First-principles data

Crystal, Space group, Case, Theory, Remark, Result
Sc2Ca3O6, I4/mmm, -, vdW-DF2, without LO-TO splitting, highest phonon wavenumber at q = 0 (without LO–TO splitting) 684 1/cm
Mg3SSe2, Immm, at 10 GPa, r2SCAN, without LO-TO splitting, highest phonon wavenumber at q = 0 (without LO–TO splitting) 318 1/cm
Al3InBP5, R3m, -, PET-OMat-S (machine-learned potential), -, bulk modulus K 82 GPa
SnNb8, Fmmm, -, mBEEF, doubtful: it includes the strain energy of another functional's geometry, ΔH_f -0.06 eV/atom
FeAsS, P21/c, at 1.5 GPa, PBEsol, -, Debye temperature (elastic) 617.5 K
HfSiC2, P63mc, at 7.5 GPa, PBEsol, -, calculated lowest direct bandgap 0.932 eV
Sn2Si3C4Ge, P3m1, -, OFR2, doubtful: it includes the strain energy of another functional's geometry, ΔH_f 0.42 eV/atom
TiTe, Pnma, -, PBEsol, -, N(E) within ~0.2 eV of E_F 0.688 states/eV per atom